amorphous SiO2 slab bearing 4.1 OH per square nanometer of surface, band of the wag of CH2 bonded to C and Si (mixed with the rock of CH3 bonded to C; one mode per cell) at the reacting site after the step O-H* + Si(nPr)(OMe)3 → O-Si(nPr)(OMe)2* + MeOH, cell covering 1.5 square nanometres
functional: PBEsol
remark: not checked against measurements; one small patch, and a learned potential made the glass; the product may have lower forms
infrared intensity (per cell, field normal to the surface): 2.9 km/mol

clean Si(111)-2×2 with adatoms, band of the symmetric Si-H stretch of SiH3 bonded to Si (one mode per cell) at the reacting site after the step Si2H6(g) → Si2H5* + H* (at an adatom and the nearest rest atom (bare Si and bare Si)), cell covering 1.5 square nanometres
functional: r²SCAN+rVV10
remark: not checked against measurements; this method's intensities are noisy on Si and Ge, and weak ones by twofold or more; the product may have lower forms
infrared intensity (per cell, field normal to the surface): 0.1 km/mol

β-Si3N4(0001) functionalized with NH2 at 6.0/nm² and NH at 6.0/nm², band of the twist of NH2 bonded to two Si (mixed with the Mo-N stretch of N bonded to Mo and Si; the higher in wavenumber of 2 such; one mode per cell) at the reacting site after the step N-MoF5* + NH3 → N-MoF4(NH2)* + HF (earlier: MoF6 binds at N-H and loses F as HF; one surface proton had also moved), cell covering 1.5 square nanometres
functional: PBEsol
remark: not checked against measurements; the product may have lower forms; rough, from few k-points
infrared intensity (per cell, summed over both in-plane directions): 210 km/mol